Computed values

At the HSE06 (partly with r²SCAN force constants) + T-matrix and Boltzmann transport level, interstitial Na in C [Fd-3m] (charge +1, no free-carrier scattering) (remark: the same calculation in r2SCAN missed its lab check on dopants that give free carriers; from a small supercell, whose images affect the defect strongly) shows a defect concentration for a 10% reduction in lattice thermal conductivity at 300 K of 1.3e+18 per cm³ and a defect concentration for a 50% reduction in lattice thermal conductivity at 300 K of 1.9e+19 per cm³. At the HSE06 (partly with r²SCAN force constants) + T-matrix and Boltzmann transport level, a vacancy on B's site in zinc-blende BP [F-43m] (charge -3, no free-carrier scattering) (remark: the same calculation in r2SCAN missed its lab check on dopants that give free carriers; from a small supercell, whose images affect the defect strongly; a lower structure may have been missed; this charge state may not be the stable one) shows a defect concentration for a 10% reduction in lattice thermal conductivity at 300 K of 2.1e+18 per cm³ and a defect concentration for a 50% reduction in lattice thermal conductivity at 300 K of 3.7e+19 per cm³.